ligand-exchange channel leading from Si(CH3)3(N(CH3)2) + GeH4 to SiH(CH3)2(N(CH3)2) + GeH3CH3 in the gas phase by transition-state theory with Eckart tunneling on r2SCAN-D4//ωB97X-D3(BJ) (remark: not checked against measurements) => log10 rate constant (cm3 molecule-1 s-1, 100 °C, high-P limit) -57.4, log10 rate constant (cm3 molecule-1 s-1, 200 °C, high-P limit) -48.3, log10 rate constant (cm3 molecule-1 s-1, 300 °C, high-P limit) -42.4, log10 rate constant (cm3 molecule-1 s-1, 400 °C, high-P limit) -38.1
the gas-phase protolysis GeCl4 + CH3C(O)OH → GeCl3OC(CH3)(O) + HCl by transition-state theory with Eckart tunneling on CCSD(T)//ωB97X-D3(BJ) (remark: the same calculation in ωB97M-V missed its lab check on rates; its basis overbinds saddles with such heavy atoms, so the barrier is probably too low) => log10 rate constant (cm3 molecule-1 s-1, 100 °C, high-P limit) -24.4, log10 rate constant (cm3 molecule-1 s-1, 200 °C, high-P limit) -22.3, log10 rate constant (cm3 molecule-1 s-1, 300 °C, high-P limit) -20.9, log10 rate constant (cm3 molecule-1 s-1, 400 °C, high-P limit) -20.0
gas-phase ligand exchange Ir(Me-amd)(CO)2 + Al(CH3)3 → Ir(CH3)(CO)2 + Al(Me-amd)(CH3)2, Me-amd: N,N'-dimethylacetamidinate by transition-state theory with Eckart tunneling on PW6B95-D3(BJ)//ωB97X-D3(BJ) (remark: not checked against measurements; one step's saddle wasn't found in DFT; overstated, as the saddle lies below the reactants; the pair may be trapped as a complex) => log10 rate constant (cm3 molecule-1 s-1, 100 °C, high-P limit) -13.5, log10 rate constant (cm3 molecule-1 s-1, 200 °C, high-P limit) -14.0, log10 rate constant (cm3 molecule-1 s-1, 300 °C, high-P limit) -14.3, log10 rate constant (cm3 molecule-1 s-1, 400 °C, high-P limit) -14.5
gas-phase ligand exchange Ti(N(CH3)2)3Cp + Si2H6 → TiH(N(CH3)2)2Cp + CH3N(CH3)SiH2SiH3 by transition-state theory with Eckart tunneling on PBE0-D3(BJ)//ωB97X-D3(BJ) (remark: not checked against measurements) => log10 rate constant (cm3 molecule-1 s-1, 100 °C, high-P limit) -23.5, log10 rate constant (cm3 molecule-1 s-1, 200 °C, high-P limit) -22.0, log10 rate constant (cm3 molecule-1 s-1, 300 °C, high-P limit) -21.0, log10 rate constant (cm3 molecule-1 s-1, 400 °C, high-P limit) -20.2
gas-phase proton-transfer reaction SiBr3I + HI → SiBr2I2 + HBr by transition-state theory with Eckart tunneling on PW6B95-D3(BJ)//ωB97X-D3(BJ) (remark: the same calculation in ωB97M-V missed its lab check on rates) => log10 rate constant (cm3 molecule-1 s-1, 100 °C, high-P limit) -35.8, log10 rate constant (cm3 molecule-1 s-1, 200 °C, high-P limit) -31.0, log10 rate constant (cm3 molecule-1 s-1, 300 °C, high-P limit) -27.8, log10 rate constant (cm3 molecule-1 s-1, 400 °C, high-P limit) -25.5
gas-phase proton-transfer reaction WOF4 + PH3 → WO(PH2)F3 + HF by transition-state theory with Eckart tunneling on ωB97M-V//ωB97X-D3(BJ) (remark: this method missed its lab check on rates) => log10 rate constant (cm3 molecule-1 s-1, 100 °C, high-P limit) -30.0, log10 rate constant (cm3 molecule-1 s-1, 200 °C, high-P limit) -26.5, log10 rate constant (cm3 molecule-1 s-1, 300 °C, high-P limit) -24.1, log10 rate constant (cm3 molecule-1 s-1, 400 °C, high-P limit) -22.4
formation of Ru(C2H5)Cl2I(CO)2 from RuCl2(CO)2 and CH3CH2I by gas-phase oxidative addition by transition-state theory with Eckart tunneling on CCSD(T)//ωB97X-D3(BJ) (remark: the same calculation in ωB97M-V missed its lab check on rates; may be far slower at low pressure; backside and radical paths weren't searched; its basis overbinds saddles with such heavy atoms, so the barrier is probably too low) => log10 rate constant (cm3 molecule-1 s-1, 100 °C, high-P limit) -18.2, log10 rate constant (cm3 molecule-1 s-1, 200 °C, high-P limit) -17.7, log10 rate constant (cm3 molecule-1 s-1, 300 °C, high-P limit) -17.3, log10 rate constant (cm3 molecule-1 s-1, 400 °C, high-P limit) -17.0
gas-phase proton-transfer reaction SiBr(NH2)3 + NH3 → Si(NH2)4 + HBr by transition-state theory with Eckart tunneling on r2SCAN-D4//ωB97X-D3(BJ) (remark: the same calculation in ωB97M-V missed its lab check on rates) => log10 rate constant (cm3 molecule-1 s-1, 100 °C, high-P limit) -21.1, log10 rate constant (cm3 molecule-1 s-1, 200 °C, high-P limit) -19.6, log10 rate constant (cm3 molecule-1 s-1, 300 °C, high-P limit) -18.6, log10 rate constant (cm3 molecule-1 s-1, 400 °C, high-P limit) -17.8
Ga(C2H5)3 + SiH3N(CH3)2 → Ga(N(CH3)2)(C2H5)2 + SiH3CH2CH3 (ligand exchange, gas phase) by transition-state theory with Eckart tunneling on r2SCAN-D4//ωB97X-D3(BJ) (remark: not checked against measurements) => log10 rate constant (cm3 molecule-1 s-1, 100 °C, high-P limit) -24.0, log10 rate constant (cm3 molecule-1 s-1, 200 °C, high-P limit) -22.5, log10 rate constant (cm3 molecule-1 s-1, 300 °C, high-P limit) -21.4, log10 rate constant (cm3 molecule-1 s-1, 400 °C, high-P limit) -20.7
gas-phase proton-transfer reaction Hf(CH3O)2(OH)2 + H2O → Hf(CH3O)(OH)3 + CH3OH by transition-state theory with Eckart tunneling on PBE0-D3(BJ)//ωB97X-D3(BJ) (remark: the same calculation in ωB97M-V missed its lab check on rates; overstated, as the saddle lies below the reactants) => log10 rate constant (cm3 molecule-1 s-1, 100 °C, high-P limit) -12.7, log10 rate constant (cm3 molecule-1 s-1, 200 °C, high-P limit) -13.0, log10 rate constant (cm3 molecule-1 s-1, 300 °C, high-P limit) -13.2, log10 rate constant (cm3 molecule-1 s-1, 400 °C, high-P limit) -13.3
gas-phase protolysis Pt(CH3)(cod)I + HI → Pt(cod)I2 + CH4, cod: 1,5-cyclooctadiene by transition-state theory with Eckart tunneling on ωB97M-V//ωB97X-D3(BJ) (remark: this method missed its lab check on rates) => log10 rate constant (cm3 molecule-1 s-1, 100 °C, high-P limit) -22.8, log10 rate constant (cm3 molecule-1 s-1, 200 °C, high-P limit) -21.0, log10 rate constant (cm3 molecule-1 s-1, 300 °C, high-P limit) -19.9, log10 rate constant (cm3 molecule-1 s-1, 400 °C, high-P limit) -19.0
formation of RhH(SiH2Cl)Cl(PF3)3 from RhH(PF3)3 and SiH2Cl2 by gas-phase oxidative addition by transition-state theory with Eckart tunneling on ωB97M-V//ωB97X-D3(BJ) (remark: this method missed its lab check on rates; may be far slower at low pressure) => log10 rate constant (cm3 molecule-1 s-1, 100 °C, high-P limit) -20.3, log10 rate constant (cm3 molecule-1 s-1, 200 °C, high-P limit) -19.5, log10 rate constant (cm3 molecule-1 s-1, 300 °C, high-P limit) -18.9, log10 rate constant (cm3 molecule-1 s-1, 400 °C, high-P limit) -18.5